According to r2SCAN, AlF₃ (aluminium fluoride) [P6₃22, hexagonal] has an enthalpy of formation of -3.82 eV atom⁻¹. Experiment gives AlF3 (R-3c) a formation enthalpy of -356 kcal/mol, or -3.859 eV/atom (298 K). According to HSE06, CrSbS₃ (chromium antimony trisulfide) [Pnma, orthorhombic] has a calculated E_g (direct) of 2.15 eV.